Computed values

ErS₂ [P4/nmm]; r2SCAN; CIELAB lightness L* 74; colour parameter a* 5; CIE b* 45; colour coordinate C* (CIELAB) 46